DFT results

## Ir2Al9 (P21/c)
r²SCAN results
interband ε2 (3 eV): 23
interband ε2 (5 eV): 9.6

## ScPt12Sn3 (P4/mmm)
r²SCAN results
interband ε2 (0.5 eV): 17
interband ε2 (0.75 eV): 23
interband ε2 (1 eV): 30
interband ε2 (1.25 eV): 37
interband ε2 (1.5 eV): 33
interband ε2 (2 eV): 40

## Sr2CoPtN (P4/mmm)
r²SCAN results
interband ε2 (3 eV): 11
interband ε2 (5 eV): 3.7

## Y2Sc3S4 (P-3m1)
r²SCAN results
interband ε2 (3 eV): 4.0
interband ε2 (5 eV): 4.6

## Pd2CuZn (P4/mmm)
r²SCAN results
interband ε2 (3 eV): 9.9
interband ε2 (5 eV): 5.5

## Ho3Ag3Ga8 (Immm)
r²SCAN results
interband ε2 (0.5 eV): 51
interband ε2 (0.75 eV): 39
interband ε2 (1 eV): 37
interband ε2 (1.25 eV): 36
interband ε2 (1.5 eV): 34
interband ε2 (2 eV): 33

## Sc3IrO (R-3c)
r²SCAN results
interband ε2 (0.5 eV): 33
interband ε2 (0.75 eV): 25
interband ε2 (1 eV): 22
interband ε2 (1.25 eV): 19
interband ε2 (1.5 eV): 12
interband ε2 (2 eV): 9.6

## ThCu2 (P6/mmm)
r²SCAN results
interband ε2 (0.5 eV): 56
interband ε2 (0.75 eV): 44
interband ε2 (1 eV): 41
interband ε2 (1.25 eV): 45
interband ε2 (1.5 eV): 43
interband ε2 (2 eV): 16

## Ca3In2Sn3 (Cmcm)
r²SCAN results
interband ε2 (0.5 eV): 56
interband ε2 (0.75 eV): 36
interband ε2 (1 eV): 26
interband ε2 (1.25 eV): 23
interband ε2 (1.5 eV): 23
interband ε2 (2 eV): 27

## Zn3Al4 (P6/mmm)
r²SCAN results
interband ε2 (0.5 eV): 105
interband ε2 (0.75 eV): 98
interband ε2 (1 eV): 140
interband ε2 (1.25 eV): 90
interband ε2 (1.5 eV): 54
interband ε2 (2 eV): 22

## La4YSb5 (I4/m)
r2SCAN+rVV10 results
interband ε2 (3 eV): 11
interband ε2 (5 eV): 10

## Zr4PdZn3 (P4/mmm)
r²SCAN results
interband ε2 (0.5 eV): 45
interband ε2 (0.75 eV): 41
interband ε2 (1 eV): 49
interband ε2 (1.25 eV): 35
interband ε2 (1.5 eV): 25
interband ε2 (2 eV): 22

## Sc4RuIr2Sn (R-3m)
r²SCAN results
interband ε2 (3 eV): 10
interband ε2 (5 eV): 13

## CaLaSi4 (I-4m2)
r²SCAN results
interband ε2 (3 eV): 15
interband ε2 (5 eV): 8.6

## Y4Ni4In (C2/m)
r²SCAN results
interband ε2 (0.5 eV): 81
interband ε2 (0.75 eV): 49
interband ε2 (1 eV): 33
interband ε2 (1.25 eV): 28
interband ε2 (1.5 eV): 24
interband ε2 (2 eV): 19

## ScMgGe2 (P4/mmm)
r²SCAN results
interband ε2 (3 eV): 12
interband ε2 (5 eV): 10